Simulation summary

compound	space group	system	functional	remark	result
Rb2MgCl2Br2	I4/mmm, No. 139	(001) facet, 8.4 Å film	HSEsol	-	theoretical direct band gap 5.652 eV
HfTiTe4	P2/m	sheet, 3 layers	r2SCAN+D3(BJ)	-	D(E) averaged from about 0.2 eV below to about 0.2 eV above E_F 0.273 states/eV per atom
Co2NiB	I-4, No. 82	(100) facet, 8.4 Å film	hybrid DFT (HSE06)	-	vacuum work function 4.44 eV
NaInSe2	R-3m, No. 166	(11-20) facet, 7.9 Å film	DFT-PBEsol	-	theoretical band gap 1.81 eV
Hf2WSi3C6	P3m1, No. 156	-	WC	-	D(E) averaged from about 0.4 eV below to about 0.4 eV above E_F 0.216 states/eV per atom
AgZn2GaO4	I-42m, No. 121	(100) facet, 7.2 Å film	DFT (r2SCAN)	-	theoretical band gap 1.15 eV
AgAlSiTe2Se2	C2, No. 5	-	DFT (LDA)	doubtful: it includes the strain energy of another functional's geometry	energy relative to the composition-weighted average of AgAlSiTe4 and AgAlSiSe4 in their I-4 forms 13.97 meV atom⁻¹
Ti3Ir2CoInGaAl	Pm	-	DFT-PBEsol	-	density 9.884 g cm⁻³; average nearest-neighbor distance 2.520 Å; lattice parameter along the a axis 7.191 Å; unit cell dimension b 2.966 Å; length of lattice vector c 7.222 Å; interaxial angle β in the conventional cell 119.4 deg
GdIn	R-3m, No. 166	-	HSE03	-	theoretical band gap 0.00 eV
Co2Al3	R-3m, No. 166	(10-11) facet, 4.7 Å film	DFT-PBEsol	-	theoretical band gap 0.00 eV
Nb2Ni7	C2/m, No. 12	vanadium incorporated on the Nb sublattice, 25% V	DFT-PBEsol	-	D(E) averaged from about 0.4 eV below to about 0.4 eV above E_F 0.964 states/eV per atom
Fe4Ni5	I4/mmm, No. 139	(100) facet, 3.8 Å film	hybrid DFT (HSE06)	doubtful: it includes the strain energy of another functional's geometry	specific surface energy 2.11 J m⁻²
EuIrSn2	Cmcm, No. 63	(010) facet, 11.0 Å film	DFT-PBEsol	-	vacuum work function 2.94 eV
CsLiCdO2	P-1, No. 2	(010) facet, 22.5 Å film	DFT-PBEsol	-	valence band maximum below the vacuum level 3.80 eV
Zr6Sn2O	P4/mnc	Hf substituting for Zr (13-fold site), 1 in 24	r2SCAN+SOC	doubtful: it includes the strain energy of another functional's geometry	substitution energy 0.34 eV
CsNaTe	P4/nmm	(100) surface, 7.9 Å film	HISS	-	E_vac − E_CBM 1.92 eV
SrGe2	R-3m, No. 166	(11-20) facet, 8.2 Å film	hybrid DFT (HSE06)	doubtful: the gap is so narrow that the bands may be crossed or inverted	theoretical direct band gap 0.265 eV
MnCoPtGa	-	(110)-oriented film, about 8 Å thick, with Fe for the outermost Co	DFT-PBEsol	-	net magnetization 1.34 μB per atom
TiNiSnS3	P21/m, No. 11	2D sheet, 1 layer	PET-OMat-S (machine-learned potential)	doubtful: it includes the strain energy of another functional's geometry	ΔE_f -0.74 eV per atom
BaMgAg	Pnma	(001) surface, 9.0 Å film	hybrid DFT (HSE06)	-	vacuum work function 2.18 eV
ordered LaTe0.75S0.25	R-3m, No. 166	(11-20) facet, 4.4 Å film	DFT (r2SCAN)	-	average nearest-neighbor distance 2.990 Å; distance between the top and bottom atomic planes of the slab 3.212 Å; shortest interatomic distance d_min 2.771 Å
IrCo2Al4	Cmmm, No. 65	-	SCAN	doubtful: it includes the strain energy of another functional's geometry	ΔE_f -0.72 eV per atom
ScCu4In	F-43m	-	hybrid DFT (HSE06)	doubtful	D(E) averaged from about 0.4 eV below to about 0.4 eV above E_F 0.193 states/eV per atom
CaMg5Ag2	Immm, No. 71	(010) facet, 13.0 Å film	mBEEF	-	vacuum work function 3.47 eV
LaNiRhSn2	P4/nmm	-	DFT (r2SCAN)	-	average volume per atom 20.9 Å³/atom
V4WIr5	P4/mmm, No. 123	-	DFT (r2SCAN)	-	lattice parameter along the a axis 2.743 Å; length of lattice vector c 18.46 Å; density 16.13 g cm⁻³; average nearest-neighbor distance 2.666 Å; shortest interatomic distance d_min 2.654 Å
SnGeSiC7	Cm, No. 8	-	DFT (r2SCAN)	-	average volume per atom 9.6 Å³/atom
ordered K0.6Na0.4I	Immm, No. 71	(010) facet, 13.7 Å film	SevenNet-l3i5 (machine-learned potential)	-	specific surface energy 0.05 J m⁻²
BaCuCrTe3	P21/m, No. 11	(010) facet, 10.5 Å film	MS1	-	vacuum work function 3.93 eV
NbV2Ga2	C2/m	(001) surface, 14.5 Å film	vdW-DF-C09	doubtful: the cells may be in different spin or electronic states, so their differences needn't come from the stated change	D(E) averaged from about 0.2 eV below to about 0.2 eV above E_F 0.900 states/eV per atom
Fe2Pd3Au	P4/mmm, No. 123	-	DFT (LDA)	-	D(E) averaged from about 0.2 eV below to about 0.2 eV above E_F 0.742 states/eV per atom; spin polarisation near the Fermi level -59.14 %; largest local spin magnetic moment μ_spin 3.024 Bohr magnetons
HfZrCS	R3m	(11-20) surface, 6.7 Å film	DFT (r2SCAN)	-	D(E) averaged from about 0.2 eV below to about 0.2 eV above E_F 0.421 states/eV per atom